First-principles data

Within r2SCAN on HSE06 geometries, a nearest-neighbor O_N–Ti_Al pair in aluminum nitride (charge -1, spin 3/2, about C1 symmetry, nucleus: N with 4 Al at 1.85 to 1.91 Å, 3.51 Å from the atom with the most spin) is found to have a ¹⁴N nuclear quadrupole coupling constant of -0.20 MHz and a spin density integrated over the atom's Voronoi cell of 0.086 electrons.

Within r2SCAN on HSE06 geometries, a nearest-neighbor Mg_Ga–Mg_Ga pair in gallium(III) nitride (charge -1, spin 1/2, about Cs symmetry, nucleus: N with 3 Ga at 1.91 to 1.92 Å and 1 Mg at 2.06 Å, 3.2 Å from the atom with the most spin) is found to have a ¹⁴N nuclear quadrupole coupling constant of -1.38 MHz and a spin density integrated over the atom's Voronoi cell of 0.081 electrons.